ZrCoGa (space group P-62m), (11-20) surface, ending in 2 Ga over 3 Co and, on the other side, ending in Ga over 2 Zr
functional: DFT (r2SCAN)
mean surface energy: 2.09 J/m²
mean tensile surface stress averaged over directions: 1.6 N/m

Ga2 S3 Se1 Zn1 (space group P1, no. 1), (201) slab, outermost layer Ga2 S3 Se1 Zn1, subsurface Ga2 S3 Se1 Zn1
functional: DFT (r2SCAN)
mean surface energy: 0.61 J/m²
filled surface states above valence top: 0.64 eV
mean tensile surface stress averaged over directions: 0.1 N/m

Ta1 V4 W1 (space group F-43m, no. 216), (311) slab, outermost layer Ta, subsurface 3 V and, on the other side, outermost layer V, subsurface W
functional: DFT (r2SCAN)
mean surface energy: 3.27 J/m²
mean tensile surface stress averaged over directions: 3.7 N/m

Fe5 Si3 (space group Im-3m, no. 229), (110) slab, outermost layer Fe₃Si, subsurface Fe₂Si₂ and, on the other side, outermost layer Fe₂Si₂, subsurface Fe₃Si
functional: DFT (r2SCAN)
mean surface energy: 2.02 J/m²
mean tensile surface stress averaged over directions: 1.4 N/m

Al1 Rh1 Ru1 Zr1 (space group F-43m, no. 216), (100) slab, outermost layer RuRh, subsurface ZrAl and, on the other side, outermost layer ZrAl, subsurface RuRh
functional: DFT (r2SCAN)
mean surface energy: 2.76 J/m²
mean tensile surface stress averaged over directions: 3.2 N/m

Ca3 Ga4 Ge2 (space group C2/m, no. 12), (201) slab, outermost layer a half-occupied layer of Ca, subsurface Ga
functional: DFT (r2SCAN)
mean surface energy: 1.02 J/m²
mean tensile surface stress averaged over directions: -0.2 N/m

F6 Ni2 Sr1 (space group P-31m, no. 162), (10-10) slab, outermost layer SrF₂, subsurface Ni and, on the other side, outermost layer Ni, subsurface 2 F
functional: r²SCAN+U
mean surface energy: 0.88 J/m²
filled surface states above valence top: 0.20 eV
empty surface states below conduction bottom: 1.01 eV
mean tensile surface stress averaged over directions: -0.1 N/m

La2NiPd3Ga2 (space group P3m1), (10-10) surface, ending in half a plane of Ga over LaNiPd and, on the other side, ending in half a plane of Ga over LaPd2
functional: DFT (r2SCAN)
mean surface energy: 1.30 J/m²
mean tensile surface stress averaged over directions: 1.2 N/m